DFT results

crystal, system, functional, remark, initial-state Zn 1s binding-energy shift (relative to its element's mean in the defect-free film) [eV], initial-state Zn 1s binding-energy shift (relative to the same atom without the defect) [eV]
amorphous In-Ga-Zn oxide (In:Ga:Zn = 3:2:1), "Zn atom (bonded to 4 O; 3.64 Å from the defect) at an O vacancy (charge 0; the missing O was bonded to 1 In, 1 Ga and 1 Zn; nearest metals In at 1.8 Å, Ga at 2.5 Å, Zn at 2.6 Å, Zn at 2.7 Å and In at 3.3 Å)", r2SCAN, not checked against measurements; a learned potential made the glass; it may ionize in a larger cell; with the core hole its sign may differ, 0.21, 0.04
amorphous In-Zn oxide (In:Zn = 2:1), "Zn atom (neighbours O at 1.92, 1.95 and 1.97 Å; H at 1.81 Å; nearest metal Zn at 3.06 Å; 1.81 Å from the defect) at interstitial H (charge -1; as H on metal; nearest metals Zn at 1.8 Å, In at 1.9 Å, Zn at 2.3 Å, Zn at 2.9 Å and In at 3.5 Å)", r2SCAN, "not checked against measurements; a learned potential made the glass; usually not the lowest form at this charge; without the cell's charged background, about 0.2 eV higher per unit of positive charge; with the core hole its sign may differ", 0.56, 0.45
amorphous In-Ga-Zn oxide (In:Ga:Zn = 1:4:1), "Zn atom (bonded to 4 O and 1 H; to 5 O without the defect; 1.84 Å from the defect) at interstitial H (charge -1; as H on metal; nearest metals Ga at 1.7 Å, Zn at 1.8 Å, Ga at 2.8 Å, Ga at 3.0 Å and Ga at 3.1 Å)", r2SCAN, "not checked against measurements; a learned potential made the glass; usually not the lowest form at this charge; without the cell's charged background, about 0.2 eV higher per unit of positive charge; with the core hole its sign may differ", 0.11, -0.19
low-density a-InGaZnO4 model with ρ = 4.75 g·cm⁻³, "Zn atom (bonded to 3 O; 3.97 Å from the defect) at an O vacancy with one H 4.1 Å away (charge +1; as H on metal; the missing O was bonded to 2 Ga and 1 Zn; the metals nearest to the vacant site are Zn at 2.0 Å, Ga at 2.5 Å, Ga at 3.3 Å, In at 3.6 Å and In at 3.7 Å)", r2SCAN, "not checked against measurements; a learned potential made the glass; includes a lasting rearrangement of the glass; without the cell's charged background, about 0.2 eV higher per unit of positive charge; with the core hole its sign may differ", 0.48, 0.05